compound  symmetry  functional  E_form [eV atom⁻¹]
AgSe  R-3m  DFT (r2SCAN)  -0.01
rhombohedral Y5Bi4S  R-3m  DFT-PBEsol  -1.16
cubic LiMg2Ag  Fm-3m  DFT (r2SCAN)  -0.19
hexagonal Sc2AsTe  P6_3/mmc  DFT-PBEsol  -1.41